At the r2SCAN+rVV10 level, triclinic C11H7Cl3N2O (space group P-1, No. 2) shows an electron effective mass mn* (density of states) of 6.0 m_e, a 300 K effective density of conduction-band states NC of 3.7e+20 cm^-3, an energy offset of the second conduction band from the first of 0.00 eV, an effective mass of holes of 5.1 m_e, a hole density-of-states effective mass of 7.5 m_e and a Nv at 300 K of 5.1e+20 cm^-3.

At the DFT-r2SCAN level, monoclinic Zr3TaMn8 (space group Cm, No. 8) shows a C11 of 191 GPa, a C12 of 23.2 GPa, a C13 of 39.1 GPa, a C22 of 207 GPa, a C23 of 10.4 GPa and a C33 of 200 GPa.